Formula	Symmetry	System	Method	Remark	Energy of substitution [eV]
Y2ScInN4	C2/m	Mg substituting for In, 1 in 4	hybrid DFT (HSE06)	-	-0.2
SrAcFeO4	I4mm, tetragonal	Co(Fe) defect, substitution level 1/5	DFT (PBEsol)	-	0.6
Hg3Zn4Te7	P1	B substituting for Zn (site 2 of 4), 1 in 8	BLYP	doubtful: it includes the strain energy of another functional's geometry	3.1
Cd2Zn2S3Se	Amm2, orthorhombic	In(Zn) defect, substitution level 1/8	hybrid DFT (HSE06)	-	1.6
Rh4NiSi2	R-3m, rhombohedral	Ge(Si) defect, substitution level 1/8	DFT (PBEsol)	-	0.9
Ti3TaAl4	C2/m	Zn substituting for Al (site 1 of 2), 1 in 16	optB88-vdW	doubtful: it includes the strain energy of another functional's geometry	0.5
CaMo2Ge2C	P4/mmm	S substituting for C, 1 in 4	BEEF-vdW	doubtful: it includes the strain energy of another functional's geometry	-0.9
Ca4Bi2O	I4/mmm	As substituting for Bi, 1 in 10	DFT (PBEsol)	-	-0.6